Compound	Space group	Functional	Remark	Result
MgRh4Ga3	Pmmm	r²SCAN	-	abs. cross section per particle volume (small sphere in water, 400–700 nm) 16 μm²/μm³; abs. cross section per particle volume (small sphere in water, 700–1350 nm) 6.2 μm²/μm³
Ba<sub>2</sub>SbO<sub>4</sub>	I4/mmm	r²SCAN	metallic, and in good metals electrons carry most of the heat	ratio of bulk modulus to shear modulus 2.10; longitudinal wave speed c<sub>L</sub> 5.22 km/s; transverse elastic wave velocity v<sub>t</sub> 2.82 km/s; mean sound velocity v<sub>m</sub> 3.14 km/s; Debye temperature θ<sub>D</sub> 362 K; minimal lattice thermal conductivity (k<sub>min</sub>) 0.90 W/(m·K)